r2SCAN on r2SCAN+rVV10 geometries gives a C atom (bonded to 3 H and N; C-N 1.43 Å) of intact adsorbed Ta(NMe2)5 on bare monoclinic-phase ZrO₂ (-111) substrate (areal coverage of 0.75 per square nanometer) (remark: partly dissociated, with a bond stretched by over 18%) a ground-state Bader charge of C of 0.42 e, a Bader charge of C with the core hole (hole charge included) of -0.73 e and an adsorbate Bader electron gain in the core-hole state (overstates charge transfer) of 0.13.
DFT (r2SCAN) predicts that a carbon-on-oxygen substitution paired with a molybdenum-on-indium substitution in bixbyite indium oxide (charge +3, on the In site with 6 O at 2.18 Å, atom: C with 1 O at 1.34 Å, 1 Mo at 1.82 Å and 1 In at 2.44 Å, part of the defect) has a ground-state Bader charge of C of -0.06 e.
r2SCAN on r2SCAN+rVV10 geometries gives a C atom (in C4H11NSi; bonded to 3 H and C; one of 2 alike) of reacted SiH3(NEt2) (split into C4H11NSi (on Ir and O), OH (with O from the slab, with no bond to the surface) and H (on Ir)) on Ir(111)-(2×2) with 0.25 ML of O in fcc sites (areal coverage of 0.98 per square nanometer) (remark: other products may be lower) a ground-state Bader charge of C of -0.02 e and a spread of the C 1s initial-state shifts across like atoms (highest minus lowest) of 0.31 eV.
r2SCAN on r2SCAN+rVV10 geometries gives a C atom (bonded to 3 H and Al; one of 2 alike) of intact adsorbed AlMe3 on bare anatase TiO2(101) (coverage 0.86 per nm²) a ground-state Bader charge of C of -0.71 e, a Bader charge of C with the core hole (hole charge included) of -1.37 e and an adsorbate Bader electron gain in the core-hole state (overstates charge transfer) of 0.12.
r2SCAN on r2SCAN+rVV10 geometries predicts that a C atom (in a molecule with no bond to the surface; bonded to 3 H and C) of intact adsorbed HexSH on Ru(0001), with a full layer of H in fcc hollows (coverage 0.99 per nm²) has a ground-state Bader charge of C of 0.04 e.
r2SCAN on r2SCAN+rVV10 geometries predicts that a C atom (bonded to 2 H, C and I) of intact adsorbed EtI on pristine Co(0001) (areal coverage of 1.19 per square nanometer) (remark: at best metastable, as a reacted form is lower) has a ground-state Bader charge of C of -0.19 e, a Bader charge of C with the core hole (hole charge included) of -1.12 e and an adsorbate Bader electron gain in the core-hole state (overstates charge transfer) of 0.94.
r2SCAN on r2SCAN+rVV10 geometries predicts that a C atom (in C5H8O2; bonded to O and 2 C, and to C of the surface) of reacted acetylacetone (enol) (turned into C6H11O2 (with CH3 from the slab, on Si)) on amorphous SiO₂ surface with OSiMe3 and OH densities of 2.1 and 2.1 nm⁻², respectively (areal coverage of 0.69 per square nanometer) (remark: one small patch, and a learned potential made the glass; the surface is metastable, as it has a lower form; other products may be lower) has a ground-state Bader charge of C of 0.48 e, a Bader charge of C with the core hole (hole charge included) of -0.59 e and an adsorbate Bader electron gain in the core-hole state (overstates charge transfer) of 0.60.
r2SCAN on r2SCAN+rVV10 geometries predicts that a C atom (in C8H26HfN4; bonded to 3 H and N; C-N 1.45 Å; one of 7 alike) of reacted Hf(NMe2)4 (turned into C8H26HfN4 (with H2 from the slab, on O)) on OH-terminated amorphous Ta₂O₅ (4.7 OH nm⁻²) (areal coverage of 0.79 per square nanometer) (remark: one small patch, and a learned potential made the glass; the surface is metastable, as it has a lower form; other products may be lower) has a ground-state Bader charge of C of 0.47 e, a Bader charge of C with the core hole (hole charge included) of -0.76 e, an adsorbate Bader electron gain in the core-hole state (overstates charge transfer) of 0.11 and a spread of the C 1s initial-state shifts across like atoms (highest minus lowest) of 0.51 eV.
DFT (r2SCAN) gives a beryllium-on-silicon substitution paired with a scandium-on-silicon substitution in 4H-silicon carbide (4H polytype, charge -1, on the Si site with 4 C at 1.88 to 1.89 Å, atom: C with 1 Be at 1.77 Å, 2 Si at 1.87 to 1.88 Å and 1 Sc at 2.21 Å, 1.8 Å from the defect) (remark: HSE06 may give another structure) a ground-state Bader charge of C of -2.17 e and a shift in the QTAIM atomic charge of C from its value in the defect-free crystal of 0.56 e.
r2SCAN on r2SCAN+rVV10 geometries predicts that a C atom (bonded to H, 2 C and Mg; C-C 1.37 to 1.45 Å, C-Mg 2.52 Å; one of 2 alike) of intact adsorbed MgCp2 on bare Ge(100), with buckled dimers (p(2×2)) (coverage 0.78 per nm²) (remark: partly dissociated, with a bond stretched by over 18%; less sure, as electrons probably drifted into a level that the hole pulls down) has a Bader charge of C with the core hole (hole charge included) of -1.32 e and an adsorbate Bader electron gain in the core-hole state (overstates charge transfer) of 0.33.
r2SCAN on r2SCAN+rVV10 geometries gives a C atom (in CH2Al; bonded to 2 H and Al) of the adsorbed product of the step O-AlMe2* → O-Al(CH2)* + CH4 (earlier: AlMe3 monomer binds at O-H and loses Me as CH4) on hydroxylated (0001) surface of α-Al₂O₃ with a bridging OH density of 15.3 nm⁻² (areal coverage of 0.73 per square nanometer) (remark: the product may have lower forms) a ground-state Bader charge of C of -1.25 e, a Bader charge of C with the core hole (hole charge included) of -1.55 e and an adsorbate Bader electron gain in the core-hole state (overstates charge transfer) of 0.20.
r2SCAN on r2SCAN+rVV10 geometries predicts that a C atom (bonded to 2 H and C, and to N of the surface) of intact adsorbed C2H4 on bare β-Si3N4(0001) (coverage 0.67 per nm²) (remark: the surface is metastable, as it has a lower form) has a ground-state Bader charge of C of 0.32 e, a Bader charge of C with the core hole (hole charge included) of -0.74 e and an adsorbate Bader electron gain in the core-hole state (overstates charge transfer) of 0.71.
r2SCAN on r2SCAN+rVV10 geometries predicts that a C atom (bonded to 3 H and Si; one of 3 alike) of intact adsorbed SiMe3(NMe2) on pristine Ta(110) (areal coverage of 0.81 per square nanometer) (remark: the hole is probably overscreened in this small cell; a charge-transfer final state, so the main line may lie higher) has a Bader charge of C with the core hole (hole charge included) of -1.41 e and an adsorbate Bader electron gain in the core-hole state (overstates charge transfer) of 0.54.
DFT (r2SCAN) predicts that a carbon interstitial in hafnium nitride [Fm-3m] (lowest-energy site, C kicks out N and occupies its site, C coordinated by 6 Hf and 1 N, host N displaced off-lattice) has a net Bader charge of carbon of -1.98 e and a C Bader volume of 12.2 Å^3.
r2SCAN on r2SCAN+rVV10 geometries predicts that a C atom (bonded to H and 2 C) of intact adsorbed hexafluoroacetylacetone (enol) on fluorinated (001)-oriented m-HfO₂ slab with 7.6 bridge-bonded F atoms per nm² (areal coverage of 0.95 per square nanometer) (remark: one of several forms of this termination; the surface is metastable, as it has a lower form; at best metastable, as a reacted form is lower) has a ground-state Bader charge of C of 0.16 e, a Bader charge of C with the core hole (hole charge included) of -1.19 e and an adsorbate Bader electron gain in the core-hole state (overstates charge transfer) of 0.21.
r2SCAN on r2SCAN+rVV10 geometries gives a C atom (bonded to 3 H and C; one of 2 alike) of intact adsorbed Ru(EtCp)2 on bare Si₀.₅Ge₀.₅(100) slab with surface dimers buckled in a p(2 × 2) pattern (areal coverage of 0.82 per square nanometer) (remark: one random arrangement of the alloy; partly dissociated, with a bond stretched by over 18%) a ground-state Bader charge of C of -0.04 e, a Bader charge of C with the core hole (hole charge included) of -1.10 e, an adsorbate Bader electron gain in the core-hole state (overstates charge transfer) of 0.25 and a spread of the C 1s initial-state shifts across like atoms (highest minus lowest) of 0.13 eV.